According to HSE06, Re_Si in beta-Si3N4 (in its lowest form at each charge) (remark: not checked against measurements) has a ΔV_rel (q = -1, E_F = E_V) of 8.4 Å3, a relaxation volume (charge state -1, electron reservoir at the CBM) of 6.2 Å3, a slope of defect formation energy vs. (001) biaxial tensile strain, charge state -1, Fermi level at VBM of -150 meV/%, a strain derivative of the defect formation energy for uniaxial stress along [100] (tensile strain positive), charge state -1, E_F at the VBM, minimum over defect orientations of -127 meV/% and a formation energy change per unit tensile strain under [100] uniaxial stress, highest value over orientations, q = -1, E_F at the valence band maximum of 0 meV/%. According to optB88-vdW//rev-vdW-DF2, the reaction Rh(acac)(CO)2* → Rh(acac)(CO)* + CO* on Rh(111) precovered with 10.2 Si per nm² (1.57 nm² cell, acac: acetylacetonate) (remark: the same calculation in rev-vdW-DF2 missed its lab check on clean surfaces' barriers; it binds differently on the clean surface) has a ΔE_a,app (covered − clean), with gas-phase reference states of 0.79 eV. According to r²SCAN+rVV10, the band of the symmetric C-H stretch of CH3 bonded to N (one mode per cell) at the reacting site after the step Si-H* + Hf(NEtMe)4 → Si-NEtMe* + HfH(NEtMe)3 on Si(100)-(2×1), with one H on each dimer atom (1.2 nm² cell) (remark: the product may have lower forms) has a ν̃_harm of 2952 1/cm, an anharmonicity-corrected wavenumber (Morse model) of 2818 1/cm and a harmonic wavenumber after deuteration (H → D) of 2125 1/cm. At the r²SCAN with HSE06 band edges level, interstitial Cr in CuAu-ordered GaAlAs2 (P-4m2) (an ordered alloy) (remark: a lower state may be missing) shows a maximum stable charge state of 1 e and a lowest value of q among the stable charge states of 0.00 e. At the HSE06 level, a nearest-neighbor N_i–N_i pair in 4H-SiC (4H polytype, charge +1, spin 1/2, about C1 symmetry, nucleus: Si with 4 C at 1.85 to 1.90 Å, 2.77 Å from the atom with the most spin) (remark: this charge is never the stable one; the isotropic part lacks core polarization) shows a ²⁹Si isotropic hyperfine coupling constant of -95.6 MHz and an axial component b of the ²⁹Si hyperfine tensor (A∥ = a + 2b) of -14.6 MHz. At the LAK on r²SCAN geometries level, a Zn atom (bonded to 3 O; to 4 O without the defect; 2.25 Å from the defect) at an O vacancy (charge 0; the missing O was bonded to 3 In; nearest metals In at 2.0 Å, Zn at 2.2 Å, In at 2.4 Å, In at 2.5 Å and In at 2.9 Å) in a-In–Ga–Zn–O with cation ratio In:Ga:Zn = 5:1:3 (remark: such values missed their lab check; a learned potential made the glass; the structure isn't a minimum in HSE06; it may ionize in a larger cell) shows a C_Q (e²qQ/h) of ⁶⁷Zn of -23.3 MHz. According to r²SCAN+rVV10, the reaction Si-H + H2 → Si-H + H2 of one molecule with one Si-H bond in amorphous Si:H at 10 at.% H concentration (cell composition H12Si108) (at one 1.5 Å bond picked for a low transition state, with the attacked Si bonded to 1 H and 3 Si, and the leaving H to 1 Si) (remark: barely checked against measurements; a learned potential made the glass; other bonds change too; probably about 0.2 eV too low, to judge by coupled cluster on molecules; the highest of 2 saddles; a higher saddle may lie on the way) has a ΔE‡ relative to the molecule's lowest minimum beside the bond of 0.71 eV. According to DD-r²SCAN, C on O's site next to interstitial F in alpha-quartz SiO2 (P3221) (in its lowest form at each charge) (remark: not checked against measurements) has a ΔV_rel (q = -1, E_F = E_V) of 19.9 Å3, a relaxation volume (charge state -1, electron reservoir at the CBM) of -0.8 Å3, a slope of defect formation energy vs. (001) biaxial tensile strain, charge state -1, Fermi level at VBM of -105 meV/%, a strain derivative of the defect formation energy for uniaxial stress along [100] (tensile strain positive), charge state -1, E_F at the VBM, minimum over defect orientations of -66 meV/% and a formation energy change per unit tensile strain under [100] uniaxial stress, highest value over orientations, q = -1, E_F at the valence band maximum of -23 meV/%. According to ωB97M-V//ωB97X-D3(BJ), gaseous RhF5 (name: rhodium pentafluoride) (remark: not checked against measurements) has an AIE of 12.98 eV, an EA (vertical) of 5.57 eV, an adiabatic electron affinity (EA_a) of 6.04 eV and an E(neutral) − E(anion) at the anion's equilibrium geometry of 6.34 eV. At the r²SCAN molecular dynamics level, one impact of a neutral 15 eV He atom on bare W(100) (incident along the normal, on a line that passes 1.21 Å from W at the top and 1.58 Å from W at the top, slab at 0 K, depths below the host's highest atom, negative above it) (remark: one trajectory, not a mean) shows an instantaneous slab kinetic energy (t = 18.2 fs) of 0.80 eV, an instantaneous slab kinetic energy (t = 22.2 fs) of 1.41 eV, an instantaneous slab kinetic energy (t = 28.8 fs) of 2.44 eV, an instantaneous slab kinetic energy (t = 38.3 fs) of 3.44 eV, an instantaneous slab kinetic energy (t = 44.7 fs) of 3.19 eV and an instantaneous slab kinetic energy (t = 50.6 fs) of 2.79 eV. At the harmonic transition-state theory on RPBE//rev-vdW-DF2 level, the reaction Ta((CH3)3CN)(N(CH3)2)3* → Ta((CH3)3CN)(N(CH3)2)2* + N(CH3)2* on Al-terminated Al3Ta(110) shows a log10 of the reverse rate constant in s⁻¹ at 300 °C, per site at unit coverages of -1.4 and a log10 of the probability of reaction per surface impingement from the gas at 300 °C of -16.7. According to optB88-vdW//rev-vdW-DF2, Ru(10-15) with adsorbed RuO2 (remark: the same calculation in rev-vdW-DF2 missed its lab check) has an E_ads (negative if bound) of -6.43 eV and a formation energy with Ru(s), H2O(g) and H2(g) as reference states of -0.66 eV. According to r2SCAN, C at the Cu Σ3 (112)[1-10] symmetric tilt GB (fcc) (one solute atom per 0.63 nm²) (remark: only its sign was checked against measurements) has a Rice-Wang change in work of separation per solute atom, solute at its most stable site on either fracture surface (negative if embrittling) of -0.19 eV and a work of separation with solute minus that without, per area (solute at the most stable site of either fracture surface) of -0.05 J/m2. According to HSE06, S on O's site in YAG (Y3Al5O12) (Ia-3d) (with the pure elements as reservoirs) (remark: not checked against measurements) has a formation energy with the Fermi level at midgap of 5.07 eV, a q minimizing the formation energy E_f(q) at E_F = E_g/2 above the VBM of 0.00 e, a defect formation energy ΔH_D,q (q = +4, E_F = E_V) of -2.40 eV, a defect formation energy ΔH_D,q (q = +2, E_F = E_V) of 1.22 eV and a defect formation energy ΔH_D,q (q = 0, E_F = E_V) of 5.07 eV. According to HSE06, interstitial O in amorphous In-Ga-Zn oxide (In:Ga:Zn = 4:1:1) (Fermi level at the conduction band minimum, against ½O2) (remark: a learned potential made the glass; not checked against measurements, and a related check on crystals missed) has a site-to-site standard deviation of the formation energy in charge state 0 of 0.27 eV and a site-to-site standard deviation of the formation energy in charge state -2 of 0.39 eV. According to r2SCAN, an O atom (bonded to 2 In and 1 Zn; 3.22 Å from the defect) at interstitial H (charge -1; as H on metal; nearest metals In at 1.9 Å, In at 1.9 Å, Ga at 2.8 Å, Ga at 2.9 Å and In at 3.2 Å) in amorphous In-Ga-Zn oxide (In:Ga:Zn = 4:2:3) (remark: not checked against measurements; a learned potential made the glass; usually not the lowest form at this charge; without the cell's charged background, about 0.2 eV higher per unit of positive charge; with the core hole its sign may differ) has an O 1s binding energy shift in the initial-state approximation, relative to the O mean in the pristine film of -0.78 eV and an initial-state ΔBE(O 1s) vs. the same atom without the defect of -0.12 eV.